Calculated properties

According to r2SCAN on HSE06 geometries, the B$_{\mathrm{i}}$ defect in monoclinic hafnia (P2$_1$/c) (charge +2, spin 1/2, about C1 symmetry, nucleus: Hf with 7 O at 2.05 to 2.27 Å, 2.91 Å from the atom with the most spin) (remark: this charge is never the stable one) has a N↑ − N↓ in the atom's Voronoi cell of 0.096 electrons.
At the HSE06 level, the Cu$_{\mathrm{Si}}$ defect in α-quartz silicon dioxide (charge +1, spin 2, about C2 symmetry, nucleus: Si with 4 O at 1.60 to 1.65 Å, 3.08 Å from the atom with the most spin, mean of 2 alike) (remark: a lower, rearranged state exists) shows a N↑ − N↓ in the atom's Voronoi cell of 0.001 electrons, a s-orbital spin population in the atom's PAW sphere of -0.002 electrons, a p-orbital spin population in the atom's PAW sphere of -0.003 electrons and a N$_d$↑ − N$_d$↓ in the atom's PAW sphere of 0.003 electrons.
According to PBEsol on HSE06 geometries, N on Si's site in β-Si3N4 (P63/m) (charge -2, spin 1/2, about C1 symmetry, nucleus: Si with 4 N at 1.73 to 1.78 Å, 2.76 Å from the atom with the most spin) has a N↑ − N↓ in the atom's Voronoi cell of 0.022 electrons.
At the DD-PBE0 on HSE06 geometries level, the B$_{\mathrm{C}}$ defect in 4H-silicon carbide (P6$_3$mc) (4H polytype, charge 0, spin 1/2, on the quasi-cubic site of C, about C1 symmetry, nucleus: Si with 3 C at 1.87 to 1.91 Å and 1 B at 1.97 Å, 1.97 Å from the atom with the most spin) shows a N↑ − N↓ in the atom's Voronoi cell of 0.066 electrons.